{"formula": "Ba3Sc2WO9(10-10)", "sg": "No. 164", "xc": "r2SCAN meta-GGA", "remark": "with the H2O and NH3 split", "E_ads(H2O) − E_ads(NH3) on a metal or metalloid ion [eV]": -0.93}
{"formula": "Ba3SrCa2W2O12", "sg": "P1", "case": "(001) surface", "xc": "r2SCAN meta-GGA", "remark": "with the H2O and NH3 split", "E_ads(H2O) − E_ads(NH3) on a metal or metalloid ion [eV]": -0.89}